Simulation summary

Task: estimate the DFT (LDA) result for Ta₆NiPt (space group Pm3̄).
Answer: average DOS within approximately ±0.2 eV of the Fermi level 0.994 states/eV per atom

Task: estimate the MS-B86bl result for NbBSe (space group R3̄m) (remark: doubtful: it includes the strain energy of another functional's geometry).
Answer: formation energy from the elements -0.82 eV atom⁻¹